Computed values

At the DFT-r2SCAN level, GaAl5P3As3 (P3m1) shows a ΔE_f of -0.65 eV atom⁻¹. At the PBE0 level, Cd2HgTe3 (No. 156) (+2.25% shear strain between [1-100] and [11-20]) shows a theoretical lowest direct bandgap of 1.345 eV. According to revPBE, MgV4O8 (No. 216) (remark: doubtful: it includes the strain energy of another functional's geometry) has a ΔE_f of -2.23 eV atom⁻¹. At the DFT-PBE level, PtNi3SiGe3 (No. 6) shows a ΔE_f of -0.39 eV atom⁻¹. According to PBE+D3(BJ), InS (C2/m) has a CBM effective mass of 0.27 m_e. In the lab, InS (orthorhombic, Pnnm) shows an electron mass of 0.4 m_e. According to PBE+D3(BJ), AgCu2Al (No. 156) has a theoretical E_gap of 0.00 eV. According to MACE-MPA-0 (machine-learned potential), KBaSnNbO6 (No. 216) (remark: without LO-TO splitting) has an ω_max(Γ) of 757 cm-1. At the DFT-PBEsol level, K2CoF4 (No. 139) (on the lattice of K2MnF4) shows an average nearest-neighbor distance of 2.225 Å and an average of the 6 shortest interatomic distances from the Co site of 2.045 Å. At the RPBE level, CsCl-type RuSi (Pm-3m) (-1.5% uniaxial strain along [001]) shows an average volume per atom of 12.7 Å³ per atom. At the DFT-PBEsol level, ordered Cd0.5Mg0.5Te (No. 123) shows a theoretical density of 6.170 g cm⁻³, an average nearest-neighbor distance of 2.973 Å, an a of 4.204 Å, a c-axis length of 5.968 Å and an average of the 6 shortest interatomic distances from the Mg site of 2.976 Å. According to PBE+U, NdMn4Cu3O12 (No. 204) has an a of 7.457 Å. At the DFT-PBE level, TiPtZn2 (No. 225) shows an average volume per atom of 14.7 Å³ per atom. According to HSE06@PBE, a nanosheet of Bi3SbTe6 (+1.6% biaxial strain in its plane) has a theoretical E_gap of 1.10 eV. At the TPSS level, LuPd2 (I4/mmm) shows a N(E) within ~0.2 eV of E_F of 0.589 states/eV per atom. At the DFT-HSE06 level, Mg2GeZnO4 (No. 38) shows a theoretical lowest direct bandgap of 2.880 eV. At the DFT-PBEsol level, NaLaPb2O6 (No. 123) shows an average volume per atom of 14.9 Å³ per atom. At the PBEsol+U level, Cd2TiGeO6 (No. 146) shows a CBM effective mass of 0.31 m_e. According to MACE-MPA-0 (machine-learned potential), GeSi2N4 (No. 6) (+0.75% biaxial strain in the (100) plane) has a total energy per atom referenced to zero strain of 1.533 meV/atom and a mean in-plane normal stress in the tension-positive convention of 2.901 GPa. According to RPBE+D3, ordered Sn0.25Ge0.25Si0.5O2 (No. 65) has a hole conductivity effective mass (directional harmonic mean) of 1.406 m_e. At the DFT-PBEsol level, FeB (No. 62) (-3% uniaxial strain along [100]) (remark: doubtful) shows a uniaxial normal stress (compression negative) of -4.998 GPa. According to DFT-PBEsol, fluorite-type NiSi2 (remark: without LO-TO splitting) has an ω_max(Γ) of 330 cm-1. At the CHGNet 0.3.0+D3(BJ) (machine-learned potential) level, ScHO2 (No. 36) (at 6 GPa) shows an average volume per atom of 9.7 Å³ per atom. At the DFT-PBE level, a nanosheet of Sb2SSeTe (remark: doubtful) shows an ionization potential of 5.03 eV. At the DFT (LDA) level, a nanosheet of MoS2 (+0.8% uniaxial strain in its plane, at right angles to a shortest lattice vector) shows a lowest ω_opt(Γ) (< 0 if imaginary) of 288.7 cm-1. According to MACE-MPA-0 (machine-learned potential), Zr2Ru2AsP (P-6) has a lowest ω_opt(Γ) (< 0 if imaginary) of 77.64 cm-1. At the DFT (LDA) level, Ni3Si5Bi (No. 156) shows an average volume per atom of 14.7 Å³ per atom. At the DFT (LDA) level, ordered Si0.5Ge0.125Sn0.375 (No. 3) shows a lowest ω_opt(Γ) (< 0 if imaginary) of 57.88 cm-1. According to DFT-PBEsol, BiTiO3 (No. 221) (at 4 GPa) has an average volume per atom of 11.8 Å³ per atom. According to PBE+D3(BJ), TaSSe (P63mc) has an average volume per atom of 20.2 Å³ per atom. According to DFT (LDA), ordered AlP0.5As0.5 (No. 156) (-1% biaxial strain in the (0001) plane) has a lowest ω_opt(Γ) (< 0 if imaginary) of 48.46 cm-1, a mean electronic dielectric constant ε_∞ of 8.827, a static refractive index n(0) averaged over directions of 2.971 and a Δn (n_e − n_o) of 0.018. According to DFT-PBE, PbSi4CGe4 (No. 44) has an average volume per atom of 21.2 Å³ per atom. According to MACE-MPA-0 (machine-learned potential), Au2GaSn2Sb (P-4m2) has a lowest ω_opt(Γ) (< 0 if imaginary) of 26.86 cm-1.